When LiZnPO<sub>4</sub> (lithium zinc phosphate) (I-4) (-0.5% uniaxial strain along [100]) is calculated with r²SCAN, the lattice constant c is 7.433 Å, the volumetric mass density is 3.372 g cm⁻³, the ⟨d<sub>NN</sub>⟩ is 1.665 Å, the distance from lithium to the closest atom in its first coordination shell is 1.983 Å, the maximum distance from Li to its first-shell neighbors is 1.984 Å and the avg. transverse strain ε<sub>T</sub> is 0.166 %.
When Ca<sub>4</sub>SbTe<sub>2</sub>Cl (I4/mmm) is calculated with mBEEF, the V/N is 32.2 A^3/atom.
We ran GGA-PBEsol on Sn<sub>2</sub>PtCaSi (I4mm) and found that its density of states N(E) averaged over approximately E<sub>F</sub> ± 0.2 eV is 0.265 states/eV per atom, its G<sub>H</sub> is 25.57 GPa, its modulus of elasticity (Hill average) is 69.47 GPa, its C<sub>11</sub> is 109.2 GPa, its C<sub>12</sub> is 58.99 GPa and its C<sub>13</sub> is 71.28 GPa.
We ran AM05 on HgPb<sub>3</sub>Te<sub>4</sub> (R3m) (remark: doubtful: it includes the strain energy of another functional's geometry) and found that its E<sub>f</sub> is -0.17 eV atom⁻¹.